Calculated properties

NpLiKBr6 (P-31c, No. 163) was studied in r2SCAN+rVV10 shifted to the HSE06 gap, where its long-wavelength index of refraction equals 1.79, its electronic contribution to the dielectric constant equals 3.22, its refractive index at 589 nm equals 1.84, its optical birefringence (λ → ∞) equals 0.019, its birefringence Δn at 589 nm equals 0.023 and its Abbe value equals 22.
Within r2SCAN+rVV10 shifted to the HSE06 gap, HoNaCs2I6 (I4/m, No. 87) is found to have a long-wavelength index of refraction of 1.90, an electronic contribution to the dielectric constant of 3.61, a refractive index at 589 nm of 1.96, an optical birefringence (λ → ∞) of 0.005, a birefringence Δn at 589 nm of 0.005 and an Abbe value of 21.
NbBaK5P4 (Cc, No. 9) was studied in r2SCAN+rVV10 shifted to the HSE06 gap, where its long-wavelength index of refraction equals 2.44, its electronic contribution to the dielectric constant equals 5.95, its refractive index at 589 nm equals 3.10, its optical birefringence (λ → ∞) equals 0.076, its birefringence Δn at 589 nm equals 0.205 and its direct-transition absorption onset at α = 1 × 10⁴ cm⁻¹ equals 1.98 eV.
Within r2SCAN+rVV10 shifted to the HSE06 gap, HoPr2Na3Se6 (C2/m, No. 12) is found to have a long-wavelength index of refraction of 2.39, an electronic contribution to the dielectric constant of 5.70, a refractive index at 589 nm of 2.56, an optical birefringence (λ → ∞) of 0.138, a birefringence Δn at 589 nm of 0.188 and a direct-transition absorption onset at α = 1 × 10⁴ cm⁻¹ of 3.32 eV.
Within r2SCAN shifted to the HSE06 gap, tribarium tungstate (Ba3WO6) (R-3, No. 148) is found to have a long-wavelength index of refraction of 1.97, an electronic contribution to the dielectric constant of 3.87, a refractive index at 589 nm of 2.02, an optical birefringence (λ → ∞) of 0.021, a birefringence Δn at 589 nm of 0.022 and an Abbe value of 27.
monazite-type bismuth arsenate was studied in r2SCAN shifted to the HSE06 gap + spin-orbit coupling, where its long-wavelength index of refraction equals 2.13, its electronic contribution to the dielectric constant equals 4.53, its refractive index at 589 nm equals 2.20, its optical birefringence (λ → ∞) equals 0.056, its birefringence Δn at 589 nm equals 0.059 and its Abbe value equals 23. When it is measured, the refractive index is 2.2 (rooseveltite, at 589 nm).
Within r2SCAN shifted to the HSE06 gap + spin-orbit coupling, Sc2YLi3Te6 (C2/m, No. 12) is found to have a long-wavelength index of refraction of 2.89, an electronic contribution to the dielectric constant of 8.36, a refractive index at 589 nm of 3.59, an optical birefringence (λ → ∞) of 0.214, a birefringence Δn at 589 nm of 0.551 and a direct-transition absorption onset at α = 1 × 10⁴ cm⁻¹ of 1.84 eV.
Within r2SCAN+rVV10 shifted to the HSE06 gap, Ag(O2)F (P21) is found to have a long-wavelength index of refraction of 2.40, an electronic contribution to the dielectric constant of 5.76, a refractive index at 589 nm of 3.30, an optical birefringence (λ → ∞) of 0.737, a birefringence Δn at 589 nm of 1.496 and a direct-transition absorption onset at α = 1 × 10⁴ cm⁻¹ of 1.87 eV.
C10H18CdN4O8 (C2/m, No. 12) was studied in r2SCAN+rVV10 shifted to the HSE06 gap, where its long-wavelength index of refraction equals 1.68, its electronic contribution to the dielectric constant equals 2.81, its refractive index at 589 nm equals 1.70, its optical birefringence (λ → ∞) equals 0.255, its birefringence Δn at 589 nm equals 0.281 and its Abbe value equals 36.
Au2SrSiTe4 (I222, No. 23) was studied in r2SCAN shifted to the HSE06 gap + spin-orbit coupling, where its long-wavelength index of refraction equals 3.09, its electronic contribution to the dielectric constant equals 9.57, its refractive index at 589 nm equals 3.75, its optical birefringence (λ → ∞) equals 0.423, its birefringence Δn at 589 nm equals 0.826 and its direct-transition absorption onset at α = 1 × 10⁴ cm⁻¹ equals 1.55 eV.
Within r2SCAN shifted to the HSE06 gap + spin-orbit coupling, Al5Sb3Po3 (Pmm2) is found to have a long-wavelength index of refraction of 3.24, an electronic contribution to the dielectric constant of 10.5, a refractive index at 589 nm of 3.86, an optical birefringence (λ → ∞) of 0.011, a birefringence Δn at 589 nm of 0.422 and a direct-transition absorption onset at α = 1 × 10⁴ cm⁻¹ of 0.93 eV.
Tl2MnCl6 (Fm-3m) was studied in r2SCAN+U+rVV10 shifted to the HSE06 gap, where its long-wavelength index of refraction equals 2.25, its electronic contribution to the dielectric constant equals 5.05, its refractive index at 589 nm equals 2.57, its direct-transition absorption onset at α = 1 × 10⁴ cm⁻¹ equals 2.12 eV, its calculated E_onset − E_g equals 0.58 eV and its direct-transition absorption onset at α = 10 × 10⁴ cm⁻¹ equals 2.52 eV.
Within r2SCAN shifted to the HSE06 gap, CuIrK2H6 (P-3m1, No. 164) is found to have a long-wavelength index of refraction of 1.90, an electronic contribution to the dielectric constant of 3.59, a refractive index at 589 nm of 1.97, an optical birefringence (λ → ∞) of 0.297, a birefringence Δn at 589 nm of 0.384 and an Abbe value of 15.
Zn2MnO4 (P4322) was studied in r2SCAN+U shifted to the HSE06 gap, where its long-wavelength index of refraction equals 2.24, its electronic contribution to the dielectric constant equals 5.01, its refractive index at 589 nm equals 2.35, its optical birefringence (λ → ∞) equals 0.021, its birefringence Δn at 589 nm equals 0.025 and its Abbe value equals 15.
Within r2SCAN+rVV10 shifted to the HSE06 gap, cadmium hydroxybromide (Cd(OH)Br) (P6_3mc, No. 186) is found to have a long-wavelength index of refraction of 1.95, an electronic contribution to the dielectric constant of 3.79, a refractive index at 589 nm of 2.00, an optical birefringence (λ → ∞) of 0.002, a birefringence Δn at 589 nm of 0.009 and an Abbe value of 24.
CaNa3Rb3Br8 (R-3m, No. 166) was studied in r2SCAN+rVV10 shifted to the HSE06 gap, where its long-wavelength index of refraction equals 1.65, its electronic contribution to the dielectric constant equals 2.71, its refractive index at 589 nm equals 1.67, its optical birefringence (λ → ∞) equals 0.008, its birefringence Δn at 589 nm equals 0.009 and its Abbe value equals 37.